DFT results

| Crystal | Space group | Case | Method | Remark | Result |
|---|---|---|---|---|---|
| Mg<sub>2</sub>CdSnO<sub>4</sub> | #6 | copper substituting for magnesium (site 1 of 2), 1 in 8 | vdW-DF-cx | doubtful | net spin moment of the cell 0.421 μB; largest spin moment on one atom 0.183 μB |
| Al2GaN3 | Cmc21 | - | PBEsol | - | density 4.261 g/cm³; mean distance to the nearest neighbour 1.899 Å; lattice constant a 9.403 Å; lattice constant b 5.427 Å; lattice constant c 5.062 Å; mean distance from Al to its 4 nearest neighbours 1.893 Å |